DFT results

[r2SCAN meta-GGA] CsAlSe2 (No. 15), anion: Se: ΔE_hydrolysis (to H2Se) = -0.69 eV per H₂O
[r2SCAN meta-GGA] frankdicksonite (barium fluoride), (111) surface plane: surface formation energy = 0.35 J/m2 [measured: surface energy = 0.28 J/m² ((111) face, cleavage)]